Calculated properties

compound	symmetry	case	theory	remark	result
tetragonal ordered Hf0.5Ti0.5Zr2Sn2	P4/m, tetragonal	-	r²SCAN	doubtful	c lattice constant 3.937 Å
MoFe2B4	Immm	+2% biaxial strain in the (001) plane, other dimensions held	r²SCAN	-	electronic DOS in a window of about ±0.2 eV centered on the Fermi energy 0.464 states/eV per atom; spin polarisation near the Fermi level -19.14 %; largest on-site spin moment 1.651 μ_B; strain energy per atom 12.32 meV/atom; average of the two in-plane principal stresses (tension taken as positive) 11.89 GPa